crystal & case & theory & remark & result \\
\hline
amorphous Ga-Zn oxide (Ga:Zn = 5:1) & Ga atom (bonded to 5 O; 2.42 Å from the defect) at interstitial H (charge -1; as a hydroxyl; nearest metals Ga at 2.4 Å, Ga at 2.6 Å, Ga at 2.7 Å, Zn at 3.0 Å and Ga at 3.2 Å) & HSE06 on r²SCAN geometries & such values missed their lab check; a learned potential made the glass; metals trap two of the electrons & C_Q(⁷¹Ga) -21.9 MHz \\
amorphous oxide of Ga and Zn in the atomic ratio 2:1 & Ga atom (neighbours O at 1.83, 1.84, 1.85 and 1.88 Å; nearest metal Zn at 3.09 Å; 2.07 Å from the defect) at an O vacancy (charge +2; the missing O was bonded to 3 Ga; nearest metals Ga at 2.1 Å, Ga at 2.1 Å, Ga at 2.6 Å, Ga at 2.8 Å and Zn at 2.9 Å) & LAK on r²SCAN geometries & such values missed their lab check; a learned potential made the glass & C_Q(⁷¹Ga) 16.4 MHz; electric field gradient asymmetry parameter 0.53 \\
amorphous oxide of Ga and Zn in the atomic ratio 1:1 & Ga atom (bonded to 4 O at 1.84 to 1.87 Å) (the lower in coupling of 2 such), pristine, quenched model 7 & r²SCAN & such values missed their lab check; a learned potential made the glass & C_Q(⁷¹Ga) 7.3 MHz; electric field gradient asymmetry parameter 0.37 \\
amorphous In-Ga oxide (In:Ga = 1:2) & Ga atom (bonded to 5 O at 1.84 to 2.15 Å), defect-free, quenched sample 6 & HSE06 on r²SCAN geometries & such values missed their lab check; a learned potential made the glass & C_Q(⁷¹Ga) -31.9 MHz \\
amorphous In-Ga-Zn oxide (In:Ga:Zn = 1:4:1) & Ga atom (bonded to 5 O; 3.42 Å from the defect) at interstitial H (charge -1; as H on metal; nearest metals In at 1.8 Å, In at 3.0 Å, Ga at 3.1 Å, Ga at 3.2 Å and Ga at 3.2 Å) & r²SCAN & such values missed their lab check; a learned potential made the glass; usually not the lowest form at this charge; includes a lasting rearrangement of the glass & C_Q(⁷¹Ga) 10.8 MHz; electric field gradient asymmetry parameter 0.61 \\
amorphous form of InGaZnO4 & Ga atom (neighbours O at 1.88, 1.93, 1.93 and 1.94 Å; H at 1.68 Å; nearest metal Ga at 3.05 Å; 1.68 Å from the defect) at an O vacancy holding one H (charge -1; as H on metal; the missing O was bonded to 1 In, 2 Ga and 1 Zn; nearest metals Zn at 1.9 Å, Ga at 1.9 Å, In at 2.5 Å, Ga at 2.9 Å and Ga at 3.1 Å) & HSE06 on r²SCAN geometries & such values missed their lab check; a learned potential made the glass; it may ionize in a larger cell; metals trap two of the electrons, and in HSE06 such forms are almost never as stable as charge +1; includes a lasting rearrangement of the glass & C_Q(⁷¹Ga) 17.0 MHz; electric field gradient asymmetry parameter 0.03 \\
a-InGaZnO (In:Ga:Zn = 2:3:1) & Ga atom (bonded to 4 O; 3.39 Å from the defect) at an O vacancy (charge 0; the missing O was bonded to 2 Ga and 1 Zn; nearest metals Ga at 0.9 Å, Ga at 2.0 Å, Zn at 2.2 Å, Zn at 2.9 Å and Ga at 3.2 Å) & HSE06 on r²SCAN geometries & such values missed their lab check; a learned potential made the glass; includes a lasting rearrangement of the glass & C_Q(⁷¹Ga) 10.8 MHz \\
amorphous In-Ga oxide (In:Ga = 1:5) & Ga atom (bonded to 4 O at 1.83 to 1.89 Å), defect-free, quenched sample 8 & r²SCAN & such values missed their lab check; a learned potential made the glass & C_Q(⁷¹Ga) 29.1 MHz; electric field gradient asymmetry parameter 0.49 \\